Calculated properties

substitutional N_O defect at the (100) 180° domain wall of Pca2_1 Hf₀.₅Zr₀.₅O₂, wall retaining the tetragonal pattern and polar-layer alignment, layer-by-layer cation order along [001], q = -1, defect at reduced coordinates (0.25, 0.75, 0.25) of the nonpolar parent structure, 3-fold oxygen site, 51 Å² of wall per defect by r2SCAN on r2SCAN+rVV10 geometries (remark: not checked against measurements; the fixed cell favours places midway through a step; uncorrected for its images' field, which can attract the wall) → energy of attraction between the defect and the domain wall (negative if they repel) -0.056 eV
substitutional Sc_Hf defect at the (010) 180° domain wall of Pca2_1 Hf₀.₅Zr₀.₅O₂, Pbca-type DW (tetragonal-mode reversal, no polar-layer shift), alternating (001) cation planes, charge state -1, defect site (0, 0, 0) of the nonpolar parent, 53 Å² of DW per defect by PBEsol on r2SCAN+rVV10 geometries (remark: not checked against measurements; uncorrected for its images' field, which can attract the wall) → energy of attraction between the defect and the domain wall (negative if they repel) 0.017 eV, absolute domain-to-domain energy difference of the defect 0.001 eV